Calculated properties

[HSE06 on r2SCAN geometries] a-InGaZnO4 (low density, 5.24 g/cc), O atom (bonded to 1 In, 1 Ga and 1 Zn; 3.70 Å from the defect) at an O vacancy (charge +2; the missing O was bonded to 1 In, 1 Ga and 1 Zn; nearest metals Ga at 2.1 Å, In at 2.4 Å, Zn at 2.4 Å, Zn at 2.8 Å and In at 3.2 Å) (remark: such values missed their lab check; a learned potential made the glass): oxygen-17 quadrupolar coupling C_Q = 4.99 MHz